{"formula": "thortveitite-type indium disilicate", "case": "neutral O vacancy (VO), O-rich regime", "xc": "r2SCAN meta-GGA", "formation energy [eV]": 5.40}
{"formula": "Nd2Ta2O7Cl2", "sg": "C2/m", "xc": "r2SCAN meta-GGA", "shear modulus [GPa]": 64, "Young's modulus [GPa]": 166}
{"formula": "tetragonal InPt₅Si", "sg": "P4/mmm", "xc": "r2SCAN meta-GGA", "density [g/cm³]": 16.69, "energy above competing phases [meV/atom]": -5, "cohesive energy [eV/atom]": 5.67, "states at Fermi level [per eV per atom]": 0.41}
{"formula": "CaNi", "sg": "Cmcm", "xc": "r2SCAN meta-GGA", "density [g/cm³]": 3.75, "energy above competing phases [meV/atom]": 47, "cohesive energy [eV/atom]": 3.44, "states at Fermi level [per eV per atom]": 0.50}
{"formula": "tetragonal NdPd₆Th", "sg": "P4/mmm", "xc": "r2SCAN meta-GGA", "shear modulus [GPa]": 60, "Young's modulus [GPa]": 157}
{"formula": "orthorhombic O₄SbTa", "sg": "Pna2₁", "case": "NSP calculation", "xc": "HSE06 hybrid DFT", "formation energy [eV/atom]": -2.27}
{"formula": "tetragonal O₆Ra₃Tm₂", "sg": "I4/mmm", "xc": "r2SCAN meta-GGA", "binding energy of a hydrogen-like donor [meV]": 134.0, "orbital radius of a hydrogen-like donor [Å]": 3.1, "static permittivity that screens a point charge": 20.4}
{"formula": "cubic La₃O₆Y", "sg": "Ia3̄", "xc": "HSE06 with spin-orbit coupling where it matters, over all directions", "electron effective mass [m_e]": 0.63}
{"formula": "Cu3Au-type Pt₃Sc (1 1 1) surface", "xc": "the study of adsorption in the RPA (on RPBE's orbitals and structures)", "energy of CO on one atom less that at its best other site, in the RPA [eV]": 0.02}
{"formula": "orthorhombic ordered Cu₂Te₂.₅Se₀.₅ (1 0 0) surface", "sg": "Pmmn", "xc": "r2SCAN meta-GGA", "surface energy [J/m2]": 0.23}
{"formula": "orthorhombic CuLuO₃ (1 0 0) surface", "sg": "Pnma", "xc": "r²SCAN+U", "ionization potential [eV]": 6.33}
{"formula": "monoclinic Ge₅Se₇ (2 0 1) surface", "sg": "C2/m", "xc": "r²SCAN+rVV10", "surface energy [J/m2]": 0.25}
{"formula": "tetragonal SiTe₄Zn₂", "sg": "I4̄", "xc": "r²SCAN+rVV10", "density [g/cm³]": 5.44, "energy above competing phases [meV/atom]": 15, "cohesive energy [eV/atom]": 2.91}
{"formula": "hexagonal Fe₃GeTi₂", "sg": "P6₃/mmc", "xc": "r2SCAN meta-GGA", "volume [Å³/atom]": 13.4}
{"formula": "tetragonal BaCl₂F₂Sn", "sg": "P4mm", "xc": "HSE06 hybrid DFT", "formation energy [eV/atom]": -2.51}
{"formula": "trigonal C₂In₂TaTi₃ (011̄1) surface", "sg": "P3m1", "xc": "r²SCAN+rVV10", "surface energy [J/m2]": 2.32}
{"formula": "YCrO4F", "sg": "C2/m", "xc": "r2SCAN meta-GGA", "shear modulus [GPa]": 28, "Young's modulus [GPa]": 75}
{"formula": "orthorhombic AlLa₃O₆", "sg": "Cmc2₁", "xc": "r²SCAN+rVV10", "calculated least direct gap [eV]": 4.68}
{"formula": "monoclinic Br₄RbTm (1 0 0) surface", "sg": "C2/c", "xc": "r²SCAN+rVV10", "surface energy [J/m2]": 0.10}
{"formula": "orthorhombic CsGdS₄Si", "sg": "P2₁2₁2₁", "xc": "r²SCAN+U ΔSCF, scaled to measurement", "estimated energy of Ce³⁺'s lowest 4f-5d absorption [eV]": 2.93}
{"formula": "MnPd2", "sg": "Pnma", "xc": "r2SCAN meta-GGA", "elongation of the equilibrium shape": 1.01, "flatness of the equilibrium shape": 1.01, "share of the equilibrium shape on its main form of face [%]": 31, "mean surface energy of the equilibrium shape [J/m²]": 1.63, "formation energy of a 5 nm particle [eV per atom]": -0.261, "sphericity of the equilibrium shape": 0.94}
{"formula": "trigonal Ir₃MgTi₂", "sg": "P3̄m1", "xc": "r2SCAN meta-GGA", "formation energy [eV/atom]": -0.85}
{"formula": "Ag4Ga3Al(SO4)8", "sg": "C2/m", "xc": "r²SCANh", "formation energy [eV/atom]": -1.53}
{"formula": "BaBeSiO4", "sg": "Cm", "xc": "r2SCAN meta-GGA", "calculated band gap [eV]": 5.21}